compound & symmetry & method & density of states within about 0.2 eV of the Fermi energy [states/eV per atom] \\
\hline
PtS2Se2Ti & P-3m1 & rev-vdW-DF2 & 0.188 \\